| Compound | System | Method | Remark | Harmonic wavenumber [cm-1] | Harmonic wavenumber with D in place of H [cm-1] |
|---|---|---|---|---|---|
| OH-terminated amorphous SiO₂ (4.1 OH nm⁻²) | band of the Hf-O stretch of OH bonded to Hf (the lower in wavenumber of 2 such; one mode per cell) at the reacting site before the step O-H* + O-Hf(OH)3* → (O)2Hf(OH)2* + H2O (earlier: HfCl4 binds at O-H and loses Cl as HCl, then H2O replaces the grafted group's Cl with OH, releasing HCl (three times)), 1.5 nm² cell | r2SCAN+rVV10 | such values missed their lab check in r2SCAN+rVV10; one small patch, and a learned potential made the glass | 574 | 550 |